rhombohedral RuV2C (R-3m) by r2SCAN => distance between the nearest vanadium and carbon atoms 2.00 Å, distance between the nearest vanadium and ruthenium atoms 2.65 Å
orthorhombic CeSi3N5 (P212121) by HSE06 => theoretical Eg^dir 4.28 eV
monoclinic AlInPd6Ba2 (C2/m) by r2SCAN => imaginary part of the interband dielectric function at 3 eV 10, imaginary part of the interband dielectric function at 5 eV 3.8
monoclinic BaBO3H (P21/c) by HSE06 => theoretical Eg 5.77 eV
monoclinic Au4MnHf (C2/m) by r2SCAN => ρλ figure of merit along the worst transport axis 27.6 ×10⁻¹⁶ Ω m², transport spin polarization 24 %
tetragonal InPb2I5 (I4/mcm) by r2SCAN+rVV10 => energy separation between the two highest valence bands 0.15 eV
monoclinic Ga2Ba2Ge (C2/m) by r2SCAN => enthalpy of formation -0.57 eV atom⁻¹
tetragonal GaZn7 (I4/mmm) by r2SCAN => principal EFG component Vzz at the Ga site 0.77 ×10²¹ V/m², quadrupole asymmetry parameter for gallium 0.00, Ga quadrupolar coupling constant CQ (absolute value) 3.18 MHz, highest Ga NQR frequency 1.59 MHz
tetragonal LaAsS (I4/mmm) by r2SCAN => As quadrupolar coupling constant CQ (absolute value) 275 MHz, highest As NQR frequency 138 MHz, principal EFG component Vzz at the S site -1.67 ×10²¹ V/m², quadrupole asymmetry parameter for sulfur 0.00, S quadrupolar coupling constant CQ (absolute value) 2.81 MHz, highest S NQR frequency 1.40 MHz
monoclinic Y5SbTe5 (C2/m) by r2SCAN+rVV10 => volume per atom 31.3 Å³ per atom
trigonal In7HfMg4 (P-3m1) by r2SCAN => stiffness coefficient c11 75.2 GPa, stiffness coefficient c12 39.9 GPa, stiffness coefficient c13 45.6 GPa, stiffness coefficient c33 76.0 GPa, stiffness coefficient c44 24.0 GPa, stiffness coefficient c14 -2.8 GPa
monoclinic CoTl2Na2F6 (C2/m) by r2SCAN+U => local magnetic moment on Co 2.65 Bohr magnetons
Ta3Fe8Ga (P3m1) by r2SCAN => principal EFG component Vzz at the Ga site -0.17 ×10²¹ V/m², quadrupole asymmetry parameter for gallium 0.00, Ga quadrupolar coupling constant CQ (absolute value) 0.698 MHz, highest Ga NQR frequency 0.349 MHz
LaMgAg2In2 (P-3m1) by r2SCAN => reflectance (λ = 450 nm) 50 %, reflectance (λ = 550 nm) 51 %, reflectance (λ = 633 nm) 49 %, reflectance (λ = 650 nm) 49 %
orthorhombic AlZr2B2 (Cmmm) by r2SCAN => volume per atom 13.7 Å³ per atom
cubic GaTi7N2 (Fm-3m) by r2SCAN => intraband plasma frequency 2.69 eV, Fermi-surface rms average of vF 2.33 ×10⁵ m/s, bulk resistivity × electron mean free path 17.1 ×10⁻¹⁶ Ω m², transport spin polarization -25 %